Computed values

r²SCAN+rVV10 predicts that LiTl₂PaSe₄ (space group No. 10) has a calculated spin-orbit-corrected direct band-gap energy of 1.01 eV. r²SCAN+rVV10 predicts that ordered KSbTe₀.₅S₁.₅ (space group No. 1) has a calculated spin-orbit-corrected direct band-gap energy of 1.35 eV. r²SCAN+rVV10 predicts that C₅H₅BrCuIN₂ (space group No. 14) has a calculated spin-orbit-corrected direct band-gap energy of 1.79 eV. r²SCAN+rVV10 gives NaPbAuS₂ (space group No. 13) a calculated spin-orbit-corrected direct band-gap energy of 1.63 eV. r²SCAN+rVV10 gives ThSe₄Br₆ (space group No. 2) a calculated spin-orbit-corrected direct band-gap energy of 1.15 eV. r²SCAN+rVV10 gives K2HfBr5Cl (space group I4mm) a calculated spin-orbit-corrected direct band-gap energy of 3.29 eV. r2SCAN meta-GGA gives NaLiTl2F8 (space group P2/m) a calculated spin-orbit-corrected direct band-gap energy of 2.93 eV. r²SCAN+rVV10 predicts that InIrF₆ (space group No. 12) has a calculated spin-orbit-corrected direct band-gap energy of 1.86 eV. r2SCAN meta-GGA gives CsRbZnSn (space group No. 11) a calculated spin-orbit-corrected direct band-gap energy of 0.66 eV. r2SCAN meta-GGA predicts that Ca₃BiO₃Cl₃ (space group No. 62) has a calculated spin-orbit-corrected direct band-gap energy of 4.38 eV. r2SCAN meta-GGA predicts that BaScReO₆ (space group No. 149) has a calculated spin-orbit-corrected direct band-gap energy of 2.54 eV. r²SCAN+rVV10 predicts that CaIn2Te4 (space group I4/m) has a calculated spin-orbit-corrected direct band-gap energy of 1.74 eV. r²SCAN+rVV10 predicts that Na7O2I3 (space group Cmmm) has a calculated spin-orbit-corrected direct band-gap energy of 2.59 eV. r²SCAN+rVV10 gives KBiCu₂Cl₆ (space group No. 148) a calculated spin-orbit-corrected direct band-gap energy of 1.47 eV. r2SCAN meta-GGA predicts that KScSnF₆ (space group No. 143) has a calculated spin-orbit-corrected direct band-gap energy of 5.09 eV. r2SCAN meta-GGA gives β-Na₃SbS₄ a calculated spin-orbit-corrected direct band-gap energy of 2.42 eV. r²SCAN+rVV10 predicts that Tl2BiInI6 (space group R3) has a calculated spin-orbit-corrected direct band-gap energy of 0.25 eV. r2SCAN meta-GGA predicts that K3SbBr2F6 (space group C2/m) has a calculated spin-orbit-corrected direct band-gap energy of 2.91 eV. r²SCAN+rVV10 gives ReClF₃ (space group No. 2) a calculated spin-orbit-corrected direct band-gap energy of 1.46 eV. r²SCAN+rVV10 predicts that LaInSn2Cl8 (space group P-1) has a calculated spin-orbit-corrected direct band-gap energy of 3.19 eV. r2SCAN meta-GGA predicts that YbTaF7 (space group P21/m) has a calculated spin-orbit-corrected direct band-gap energy of 0.17 eV. r²SCAN+rVV10 gives TeSe2 (space group P2) a calculated spin-orbit-corrected direct band-gap energy of 0.48 eV. r2SCAN meta-GGA gives RbPaV₂O₈ (space group No. 164) a calculated spin-orbit-corrected direct band-gap energy of 3.45 eV. r²SCAN+rVV10 predicts that BaI₃ (space group No. 2) has a calculated spin-orbit-corrected direct band-gap energy of 1.80 eV.